## the gas-phase reaction TiCl4 + C6H5OH → Ti(OC6H5)Cl3 + HCl, second reactant: a molecular model of a phenolic hydroxyl; surface modeled: an oxidised carbon mask, or a resist
ωB97X-D3(BJ) results
newly formed Ti–O bond distance in product 1: 1.73 Å
MBO(Ti–O) for the new bond in the first product: 1.08
Hirshfeld atomic charge of titanium in product 1: 0.49 e
r_H–Cl (new bond in product 2): 1.28 Å
Mayer bond order of the second product's new hydrogen–chlorine bond: 0.99